Relaxed structures from a DFT study of the etch step CHF3(g) → CF2 (near the surface, with no covalent bond to it) + F (on 2 Ga) + H (on 1 O) (CHF3 breaking its C-F bond) on bare β-Ga2O3(010)

They can include metastable forms, forms that only their symmetry keeps from distorting, and reference structures, such as a clean host or a free molecule. Many lattices were held, and may come from another functional. Learned potentials proposed many of the starting structures, and made any amorphous part.

A slab (1 C, 3 F, 48 Ga, 1 H and 72 O atoms), relaxed in r2SCAN+rVV10 with the first 40 atoms held:
125
Lattice="11.595 0 0 -2.9132 11.8541 0 0 0 25" pbc="T T F"
O 1.456 0.069 6.014
O 7.253 0.069 6.014
O 1.499 3.641 6.036
O 7.296 3.641 6.036
O 4.134 3.983 6
O 9.931 3.983 6
O -1.263 7.878 6.001
O 4.535 7.878 6.001
O 1.372 8.219 6.035
O 7.17 8.219 6.035
O 1.416 11.791 6.014
O 7.213 11.791 6.014
Ga 1.415 1.8 6.404
Ga 7.213 1.8 6.404
Ga -0.049 4.481 6.366
Ga 5.748 4.481 6.366
Ga 2.92 7.38 6.366
Ga 8.718 7.38 6.366
Ga 1.456 10.06 6.404
Ga 7.253 10.06 6.404
Ga 4.34 0.983 7.488
Ga 10.137 0.983 7.488
Ga 3.006 4.064 7.471
Ga 8.803 4.064 7.471
Ga -0.135 7.796 7.471
Ga 5.663 7.796 7.471
Ga -1.469 10.877 7.488
Ga 4.329 10.877 7.488
O 0.099 5.854 7.574
O 5.896 5.854 7.574
O 2.772 6.006 7.574
O 8.57 6.006 7.574
O 0.068 2.008 7.723
O 5.866 2.008 7.723
O 2.818 2.07 7.684
O 8.616 2.07 7.684
O 0.053 9.79 7.684
O 5.85 9.79 7.684
O 2.803 9.852 7.723
O 8.6 9.852 7.723
O 4.295 0.012 9.109
O 7.293 0.002 9.091
O 10.091 0.005 9.096
O 1.562 3.878 9.131
O 7.358 3.88 9.135
O 4.183 4.068 9.063
O 9.981 4.066 9.066
O -1.316 7.794 9.068
O 4.486 7.801 9.067
O 1.303 7.982 9.128
O 7.109 7.982 9.132
O -1.415 11.85 9.098
Ga 0.005 4.922 9.202
Ga 5.8 4.925 9.202
Ga 2.865 6.947 9.198
Ga 8.661 6.932 9.204
Ga 1.544 9.958 9.243
Ga 7.349 9.953 9.25
Ga 1.328 1.904 9.254
Ga 7.12 1.909 9.255
Ga 4.322 1.01 10.647
Ga 10.121 1.008 10.619
Ga 2.998 4.025 10.563
Ga 8.799 4.012 10.567
Ga -0.132 7.83 10.563
Ga 5.67 7.844 10.566
Ga -1.443 10.854 10.623
Ga 4.353 10.853 10.607
O 2.764 2.046 10.685
O 8.563 2.048 10.679
O 0.032 5.924 10.726
O 2.834 5.941 10.716
O 5.844 5.939 10.718
O 8.639 5.926 10.725
O 0.115 9.802 10.693
O 5.911 9.81 10.687
O 2.744 9.971 10.735
O 0.152 1.853 10.759
O 5.943 1.86 10.758
O 8.534 9.993 10.75
O 1.523 3.865 12.118
O 4.267 3.946 12.063
O 7.308 3.856 12.132
O 10.059 3.904 12.096
O -1.385 7.949 12.097
O 1.363 7.986 12.134
O 4.414 7.952 12.105
O 7.166 7.998 12.125
O 10.025 0.074 12.247
O 4.435 11.773 12.239
O 4.236 0.038 12.252
Ga -0.006 4.931 12.328
Ga 5.792 4.953 12.319
Ga 2.896 6.899 12.329
Ga 8.687 6.907 12.326
Ga 1.563 9.965 12.309
Ga 7.366 9.99 12.345
O -1.344 11.766 12.259
Ga 1.345 1.866 12.355
Ga 7.084 1.866 12.366
Ga 10.175 1.464 13.447
Ga 2.944 4.12 13.402
Ga 8.709 4.131 13.417
Ga -0.043 7.699 13.416
Ga 5.775 7.717 13.418
Ga 4.313 10.38 13.425
Ga -1.49 10.382 13.462
Ga 4.354 1.314 13.584
O 5.967 1.921 13.84
O 0.198 1.958 13.823
O 2.834 2.285 13.751
O 8.614 2.289 13.795
O 2.882 5.856 13.813
O 8.679 5.868 13.812
O 0.001 5.968 13.816
O 5.808 5.984 13.813
O 0.055 9.531 13.842
O 5.86 9.557 13.806
O 2.688 9.887 13.809
O 8.484 9.89 13.83
F 3.744 0.152 15.311
H 1.6 10.143 15.548
C 1.488 11.052 16.135
F 2.646 11.598 16.472
F 0.718 10.939 17.202

A slab (1 C, 3 F, 48 Ga, 1 H and 72 O atoms), relaxed in r2SCAN+rVV10 with the first 40 atoms held:
125
Lattice="11.595 0 0 -2.9132 11.8541 0 0 0 25" pbc="T T F"
O 1.456 0.069 6.014
O 7.253 0.069 6.014
O 1.499 3.641 6.036
O 7.296 3.641 6.036
O 4.134 3.983 6
O 9.931 3.983 6
O -1.263 7.878 6.001
O 4.535 7.878 6.001
O 1.372 8.219 6.035
O 7.17 8.219 6.035
O 1.416 11.791 6.014
O 7.213 11.791 6.014
Ga 1.415 1.8 6.404
Ga 7.213 1.8 6.404
Ga -0.049 4.481 6.366
Ga 5.748 4.481 6.366
Ga 2.92 7.38 6.366
Ga 8.718 7.38 6.366
Ga 1.456 10.06 6.404
Ga 7.253 10.06 6.404
Ga 4.34 0.983 7.488
Ga 10.137 0.983 7.488
Ga 3.006 4.064 7.471
Ga 8.803 4.064 7.471
Ga -0.135 7.796 7.471
Ga 5.663 7.796 7.471
Ga -1.469 10.877 7.488
Ga 4.329 10.877 7.488
O 0.099 5.854 7.574
O 5.896 5.854 7.574
O 2.772 6.006 7.574
O 8.57 6.006 7.574
O 0.068 2.008 7.723
O 5.866 2.008 7.723
O 2.818 2.07 7.684
O 8.616 2.07 7.684
O 0.053 9.79 7.684
O 5.85 9.79 7.684
O 2.803 9.852 7.723
O 8.6 9.852 7.723
O 4.295 0.016 9.117
O 7.28 0.022 9.067
O 1.572 3.885 9.118
O 4.189 4.096 9.069
O 9.975 4.063 9.052
O -1.327 7.786 9.054
O 4.489 7.788 9.07
O 1.293 7.978 9.11
O -1.419 11.838 9.116
O 7.187 11.849 9.095
O 7.328 3.881 9.166
Ga 0.004 4.9 9.186
Ga 5.796 4.966 9.225
Ga 8.662 6.914 9.208
Ga 2.859 6.953 9.192
O 7.125 7.984 9.152
Ga 1.526 9.962 9.227
Ga 1.333 1.895 9.256
Ga 7.107 1.916 9.282
Ga 7.358 9.957 9.278
Ga -0.14 7.806 10.534
Ga 10.118 0.985 10.626
O 8.581 2.031 10.642
Ga 2.99 4.045 10.554
Ga 8.804 3.96 10.553
Ga 5.682 7.896 10.556
O 5.858 9.803 10.627
Ga 4.32 10.869 10.559
Ga 4.292 1.007 10.671
O 0.127 1.881 10.746
O 2.765 2.075 10.663
O 0.024 5.903 10.703
O 8.596 5.873 10.71
O 2.885 5.984 10.733
O 0.095 9.791 10.671
O 2.73 9.94 10.731
Ga -1.441 10.877 10.68
O 5.948 1.785 10.811
O 5.831 5.998 10.758
O 8.542 10.009 10.794
O 4.244 3.971 12.049
O -1.387 7.874 12.04
O 1.491 3.916 12.087
O 10.013 3.902 12.106
O 1.366 7.961 12.082
O 7.214 3.764 12.187
O 7.268 8.04 12.183
O 4.441 8.122 12.238
Ga 1.456 9.936 12.232
O 1.302 11.845 12.247
O 1.571 0.017 12.254
O 10.019 0.018 12.259
Ga -0.053 4.947 12.324
Ga 5.775 4.942 12.322
Ga 8.716 6.832 12.309
Ga 2.922 6.95 12.338
O 4.398 11.661 12.256
Ga 1.276 1.941 12.358
Ga 6.913 1.763 12.511
Ga 7.637 10 12.517
Ga 4.463 10.068 13.168
Ga 8.642 4.064 13.407
Ga 2.92 4.171 13.377
Ga -0.071 7.715 13.372
Ga 10.1 1.408 13.458
Ga 5.926 7.693 13.476
Ga 4.105 1.164 13.702
O 2.744 2.369 13.717
O 0.13 9.524 13.713
O 2.763 9.752 13.739
Ga -1.23 10.771 13.75
O 0.095 2.008 13.809
O 8.516 2.212 13.794
O 8.621 5.808 13.803
O 2.887 5.904 13.81
O -0.03 5.99 13.809
O 5.775 5.97 13.819
O 6.01 9.517 13.917
O 5.765 1.728 13.951
O 8.749 10.074 13.974
H 2.439 10.11 14.612
F 2.929 0.008 14.804
C 1.736 10.659 16.234
F 0.825 9.958 16.826
F 1.897 11.727 16.946

A slab (1 C, 3 F, 48 Ga, 1 H and 72 O atoms), relaxed in r2SCAN+rVV10 with the first 40 atoms held:
125
Lattice="11.595 0 0 -2.9132 11.8541 0 0 0 25" pbc="T T F"
O 1.456 0.069 6.014
O 7.253 0.069 6.014
O 1.499 3.641 6.036
O 7.296 3.641 6.036
O 4.134 3.983 6
O 9.931 3.983 6
O -1.263 7.878 6.001
O 4.535 7.878 6.001
O 1.372 8.219 6.035
O 7.17 8.219 6.035
O 1.416 11.791 6.014
O 7.213 11.791 6.014
Ga 1.415 1.8 6.404
Ga 7.213 1.8 6.404
Ga -0.049 4.481 6.366
Ga 5.748 4.481 6.366
Ga 2.92 7.38 6.366
Ga 8.718 7.38 6.366
Ga 1.456 10.06 6.404
Ga 7.253 10.06 6.404
Ga 4.34 0.983 7.488
Ga 10.137 0.983 7.488
Ga 3.006 4.064 7.471
Ga 8.803 4.064 7.471
Ga -0.135 7.796 7.471
Ga 5.663 7.796 7.471
Ga -1.469 10.877 7.488
Ga 4.329 10.877 7.488
O 0.099 5.854 7.574
O 5.896 5.854 7.574
O 2.772 6.006 7.574
O 8.57 6.006 7.574
O 0.068 2.008 7.723
O 5.866 2.008 7.723
O 2.818 2.07 7.684
O 8.616 2.07 7.684
O 0.053 9.79 7.684
O 5.85 9.79 7.684
O 2.803 9.852 7.723
O 8.6 9.852 7.723
O 1.493 0.003 9.095
O 4.292 0.004 9.092
O 10.086 0.011 9.099
O 1.563 3.878 9.132
O 7.368 3.878 9.129
O 4.186 4.06 9.065
O 9.988 4.065 9.065
O -1.311 7.794 9.067
O 4.489 7.791 9.065
O 1.314 7.98 9.134
O 7.109 7.981 9.13
O 4.376 11.848 9.108
Ga 1.319 1.909 9.25
Ga 7.126 1.902 9.243
Ga 0.01 4.929 9.203
Ga 5.806 4.915 9.198
Ga 2.871 6.935 9.203
Ga 8.665 6.938 9.202
Ga 1.549 9.952 9.255
Ga 7.342 9.955 9.254
Ga 4.32 1.006 10.609
Ga 10.117 1.004 10.626
Ga 3.005 4.015 10.565
Ga 8.806 4.027 10.561
Ga -0.126 7.849 10.565
Ga 5.676 7.834 10.563
Ga 4.355 10.849 10.645
Ga -1.446 10.851 10.616
O 5.931 1.885 10.739
O 2.763 2.049 10.687
O 8.559 2.055 10.692
O 0.038 5.935 10.724
O 2.834 5.921 10.719
O 5.843 5.919 10.716
O 8.646 5.933 10.725
O 0.11 9.81 10.675
O 5.911 9.811 10.685
O 0.139 1.867 10.753
O 2.732 10 10.756
O 8.524 10.005 10.756
O 1.514 3.861 12.126
O 4.266 3.906 12.103
O 7.315 3.869 12.135
O 10.065 3.911 12.092
O 4.415 7.914 12.068
O -1.377 7.955 12.098
O 1.378 8.005 12.132
O 7.162 7.991 12.117
O 4.243 0.082 12.24
O -1.346 11.786 12.243
O 10.024 0.087 12.261
Ga 1.313 1.869 12.344
Ga 7.116 1.889 12.31
Ga -0.008 4.952 12.325
Ga 5.784 4.958 12.328
Ga 2.891 6.904 12.322
Ga 8.69 6.923 12.328
O 4.445 11.817 12.252
Ga 1.606 9.991 12.37
Ga 7.344 9.987 12.357
Ga 4.367 1.474 13.427
Ga 2.908 4.139 13.417
Ga 8.726 4.153 13.413
Ga -0.023 7.729 13.415
Ga 5.744 7.735 13.402
Ga -1.485 10.396 13.444
Ga 10.172 1.467 13.468
Ga 4.338 10.54 13.583
O 0.197 1.968 13.829
O 5.993 1.965 13.813
O 2.821 2.299 13.806
O 8.628 2.322 13.838
O 2.878 5.872 13.814
O 8.685 5.883 13.815
O 0.007 5.992 13.81
O 5.803 5.999 13.813
O 0.075 9.571 13.793
O 5.857 9.569 13.753
O 2.722 9.942 13.845
O 8.492 9.901 13.823
F 4.973 11.705 15.306
H 7.038 1.681 15.538
C 7.253 0.805 16.148
F 6.163 0.213 16.61
F 8.106 1.005 17.136

A slab (1 C, 3 F, 48 Ga, 1 H and 72 O atoms), relaxed in r2SCAN+rVV10 with the first 40 atoms held:
125
Lattice="11.595 0 0 -2.9132 11.8541 0 0 0 25" pbc="T T F"
O 1.456 0.069 6.014
O 7.253 0.069 6.014
O 1.499 3.641 6.036
O 7.296 3.641 6.036
O 4.134 3.983 6
O 9.931 3.983 6
O -1.263 7.878 6.001
O 4.535 7.878 6.001
O 1.372 8.219 6.035
O 7.17 8.219 6.035
O 1.416 11.791 6.014
O 7.213 11.791 6.014
Ga 1.415 1.8 6.404
Ga 7.213 1.8 6.404
Ga -0.049 4.481 6.366
Ga 5.748 4.481 6.366
Ga 2.92 7.38 6.366
Ga 8.718 7.38 6.366
Ga 1.456 10.06 6.404
Ga 7.253 10.06 6.404
Ga 4.34 0.983 7.488
Ga 10.137 0.983 7.488
Ga 3.006 4.064 7.471
Ga 8.803 4.064 7.471
Ga -0.135 7.796 7.471
Ga 5.663 7.796 7.471
Ga -1.469 10.877 7.488
Ga 4.329 10.877 7.488
O 0.099 5.854 7.574
O 5.896 5.854 7.574
O 2.772 6.006 7.574
O 8.57 6.006 7.574
O 0.068 2.008 7.723
O 5.866 2.008 7.723
O 2.818 2.07 7.684
O 8.616 2.07 7.684
O 0.053 9.79 7.684
O 5.85 9.79 7.684
O 2.803 9.852 7.723
O 8.6 9.852 7.723
O 1.493 0.002 9.093
O 4.291 0.005 9.097
O 10.09 0.006 9.096
O 1.565 3.884 9.127
O 7.36 3.881 9.132
O 4.186 4.067 9.064
O 9.98 4.066 9.067
O -1.308 7.792 9.076
O 4.487 7.794 9.07
O 1.309 7.978 9.138
O 7.107 7.98 9.133
O 4.379 11.852 9.098
Ga 1.325 1.91 9.247
Ga 0.004 4.924 9.2
Ga 5.804 4.925 9.201
Ga 2.867 6.939 9.204
Ga 8.666 6.937 9.205
Ga 7.122 1.907 9.251
Ga 1.544 9.949 9.253
Ga 7.344 9.952 9.251
Ga 4.321 1.013 10.616
Ga 10.119 1.015 10.614
Ga 3.001 4.024 10.559
Ga 8.796 4.022 10.568
Ga -0.129 7.833 10.587
Ga 5.672 7.838 10.569
Ga -1.446 10.846 10.609
Ga 4.345 10.848 10.619
O 0.138 1.884 10.742
O 2.763 2.055 10.678
O 8.559 2.051 10.683
O 0.042 5.923 10.723
O 2.843 5.933 10.728
O 5.84 5.93 10.723
O 8.64 5.933 10.728
O 0.109 9.803 10.682
O 5.908 9.808 10.689
O 5.941 1.867 10.752
O 2.728 9.987 10.755
O 8.531 9.987 10.75
O 1.52 3.861 12.124
O 4.269 3.919 12.084
O 7.313 3.861 12.127
O 10.057 3.907 12.095
O -1.369 7.932 12.125
O 4.416 7.939 12.103
O 7.169 7.994 12.133
O 4.23 0.077 12.238
O 10.031 0.082 12.239
O 1.366 7.987 12.152
O -1.361 11.798 12.222
O 4.444 11.779 12.246
Ga 1.317 1.873 12.333
Ga 7.118 1.865 12.346
Ga -0.014 4.941 12.321
Ga 5.794 4.95 12.327
Ga 2.892 6.909 12.334
Ga 8.699 6.909 12.338
Ga 7.352 9.993 12.345
Ga 1.546 9.991 12.353
Ga 2.931 4.117 13.402
Ga 8.71 4.132 13.42
Ga 5.774 7.722 13.421
Ga -1.51 10.431 13.442
Ga 4.382 1.434 13.465
Ga 10.178 1.459 13.452
Ga -0.016 7.735 13.471
Ga 4.297 10.397 13.457
O 0.052 9.612 13.739
O 0.201 1.961 13.822
O 5.994 1.955 13.829
O 2.832 2.284 13.794
O 8.621 2.29 13.794
O 2.867 5.852 13.823
O 8.665 5.865 13.821
O 0.001 5.972 13.805
O 5.785 5.985 13.816
O 5.855 9.565 13.793
O 2.681 9.904 13.832
O 8.474 9.925 13.829
H 1.636 6.031 15.598
F 0.814 7.866 15.672
C 1.287 6.748 16.34
F 0.285 6.296 17.089
F 2.262 7.179 17.137

A slab (1 C, 3 F, 48 Ga, 1 H and 72 O atoms), relaxed in r2SCAN+rVV10 with the first 40 atoms held:
125
Lattice="11.595 0 0 -2.9132 11.8541 0 0 0 25" pbc="T T F"
O 1.456 0.069 6.014
O 7.253 0.069 6.014
O 1.499 3.641 6.036
O 7.296 3.641 6.036
O 4.134 3.983 6
O 9.931 3.983 6
O -1.263 7.878 6.001
O 4.535 7.878 6.001
O 1.372 8.219 6.035
O 7.17 8.219 6.035
O 1.416 11.791 6.014
O 7.213 11.791 6.014
Ga 1.415 1.8 6.404
Ga 7.213 1.8 6.404
Ga -0.049 4.481 6.366
Ga 5.748 4.481 6.366
Ga 2.92 7.38 6.366
Ga 8.718 7.38 6.366
Ga 1.456 10.06 6.404
Ga 7.253 10.06 6.404
Ga 4.34 0.983 7.488
Ga 10.137 0.983 7.488
Ga 3.006 4.064 7.471
Ga 8.803 4.064 7.471
Ga -0.135 7.796 7.471
Ga 5.663 7.796 7.471
Ga -1.469 10.877 7.488
Ga 4.329 10.877 7.488
O 0.099 5.854 7.574
O 5.896 5.854 7.574
O 2.772 6.006 7.574
O 8.57 6.006 7.574
O 0.068 2.008 7.723
O 5.866 2.008 7.723
O 2.818 2.07 7.684
O 8.616 2.07 7.684
O 0.053 9.79 7.684
O 5.85 9.79 7.684
O 2.803 9.852 7.723
O 8.6 9.852 7.723
O 1.493 0.005 9.093
O 4.291 0.006 9.095
O 7.291 0.002 9.096
O 10.09 0.008 9.096
O 1.562 3.882 9.14
O 7.359 3.882 9.133
O 4.18 4.064 9.076
O 9.98 4.066 9.07
O -1.313 7.793 9.069
O 4.488 7.795 9.067
O 1.307 7.979 9.128
O 7.108 7.978 9.132
Ga 0.005 4.925 9.204
Ga 5.798 4.923 9.204
Ga 2.868 6.94 9.198
Ga 8.665 6.934 9.204
Ga 1.544 9.951 9.249
Ga 1.323 1.914 9.252
Ga 7.119 1.91 9.25
Ga 7.344 9.952 9.25
Ga 4.319 1.011 10.615
Ga 10.118 1.014 10.614
Ga 3.002 4.025 10.588
Ga 8.795 4.023 10.569
Ga -0.129 7.84 10.569
Ga 5.675 7.838 10.567
Ga 4.35 10.848 10.614
Ga -1.449 10.853 10.611
O 2.761 2.053 10.687
O 8.558 2.054 10.686
O 0.03 5.928 10.727
O 2.835 5.934 10.716
O 5.83 5.926 10.728
O 8.637 5.932 10.729
O 0.108 9.81 10.679
O 5.912 9.813 10.682
O 2.733 9.988 10.745
O 0.144 1.87 10.759
O 5.935 1.875 10.751
O 8.529 9.992 10.75
O 4.247 3.919 12.126
O 7.303 3.865 12.133
O 10.058 3.904 12.103
O -1.384 7.952 12.105
O 1.361 7.999 12.117
O 4.418 7.957 12.086
O 7.16 7.999 12.127
O 4.233 0.069 12.234
O 10.029 0.084 12.242
O 1.511 3.866 12.153
O -1.356 11.774 12.242
O 4.445 11.786 12.238
Ga 1.338 1.864 12.343
Ga 7.112 1.872 12.343
Ga -0.016 4.948 12.33
Ga 5.772 4.951 12.338
Ga 2.895 6.921 12.312
Ga 8.685 6.916 12.333
Ga 1.561 9.987 12.342
Ga 7.35 9.993 12.346
Ga 10.17 1.467 13.443
Ga 8.702 4.14 13.42
Ga -0.024 7.718 13.421
Ga 5.755 7.729 13.417
Ga -1.499 10.376 13.434
Ga 4.382 1.44 13.452
Ga 2.893 4.149 13.47
Ga 4.298 10.416 13.457
O 0.201 1.934 13.84
O 5.997 1.938 13.832
O 2.818 2.263 13.754
O 8.619 2.298 13.801
O 2.9 5.903 13.796
O 8.688 5.874 13.817
O 0.01 5.984 13.818
O 5.819 5.997 13.818
O 0.061 9.562 13.795
O 5.85 9.574 13.79
O 2.682 9.909 13.825
O 8.474 9.908 13.827
H 1.164 2.307 15.674
F 2.088 4.097 15.719
C 1.746 2.926 16.359
F 2.887 2.34 16.737
F 1.066 3.273 17.449
